ZrTiTe4 in P2/m, Ru substituting for Ti, 1 in 4 by rev-vdW-DF2 → density of states N(E) averaged over approximately EF ± 0.4 eV 0.425 states/eV per atom
Sr2AgZn in Amm2, (010) surface, 6.8 Å film by r²SCAN → γ_surf 0.60 J/m^2
C1 N1 Nb1 Ti1 in C2/m, (110) face, slab thickness = 7.8 Å by vdW-DF3-opt1 → work function φ 3.51 eV
TiNbMoGa in P4mm by HSEsol → density of states N(E) averaged over approximately EF ± 0.4 eV 0.339 states/eV per atom